amorphous InGaZnO4 with a low mass density of 5.24 g cm⁻³, Ga atom (bonded to 4 O; 3.59 Å from the defect) at an O vacancy (charge 0; the missing O was bonded to 1 In, 1 Ga and 1 Zn; nearest metals Ga at 1.5 Å, Zn at 1.7 Å, In at 2.3 Å, Zn at 3.0 Å and Zn at 3.2 Å) by LAK on r²SCAN geometries (remark: such values missed their lab check; a learned potential made the glass; the structure isn't a minimum in HSE06) → ⁷¹Ga C_Q -14.3 MHz